Computed values

PBEsol run on orthorhombic PtPdSi2 (010) surface (Pmc2_1), t_film = 6.0 Å finished: average nearest-neighbor distance ⟨dNN⟩ = 2.372 Å, vertical distance between the film's topmost and bottommost nuclei = 4.697 Å, shortest nearest-neighbor distance = 2.341 Å